Computed values

Compound, Space group, Case, Method, Remark, Result
LaSb, P4/mmm, "(1 1 0) face, 17.5 Å thin film", DFT-PBEsol, doubtful, work function 3.5 eV
MgGeP2, I-42d, "Mn substituting for Ge, 1 in 8", PBEsol+SOC, -, "net spin moment of the cell 2.998 μB; largest spin moment on one atom 2.851 μB; largest orbital moment on one atom, in size 0.003 μB"
Mg14InBi, P-6m2, "Li substituting for Mg (next to 1 Bi, 1 In and 10 Mg), 1 in 42", SevenNet-l3i5 (machine-learned potential), -, substitution energy -0.3 eV
Nb4GeC2Sb, P-6m2, "(11-20) surface, 6.5 Å film", r2SCAN+SOC, doubtful, density of states within about 0.2 eV of the Fermi level 0.518 states/eV per atom
Hf2NiC, Cmcm, "(1 1 0) face, 9.8 Å thin film", DFT (r2SCAN), -, surface energy 2.7 J/m2
Ga4Al4PAs7, R3, -, DFT (r2SCAN), -, lattice constant a 9.800 Å; lattice constant c 12.01 Å
Hf4MoPd, P4/mmm, "(1 1 0) face, 9.4 Å thin film", r2SCAN+D3(BJ), -, density of states within about 0.2 eV of the Fermi level 1.093 states/eV per atom
In7GaSe6S2, Pm, -, r2SCAN+D3(BJ), -, lattice constant a 6.840 Å; lattice constant b 3.947 Å; lattice constant c 16.75 Å
Al3GaTeSeS2, Pm, -, hybrid DFT (HSE06), -, calculated band gap 2.2 eV
Ru2Si, C2/m, "neutral Ru-on-Si antisite, 36-atom cell", DFT (r2SCAN), -, density of states within about 0.4 eV of the Fermi level 0.709 states/eV per atom
Sr4Zn, I4/mmm, "O_i^0, calculated in a cell of 25 atoms", r2SCAN+rVV10, -, density of states within about 0.4 eV of the Fermi level 0.979 states/eV per atom
Pb7S6Se, R-3, "v_S^0, 28-atom cell, chemical potentials of the pure elements", DFT (r2SCAN), doubtful, formation energy 2.3 eV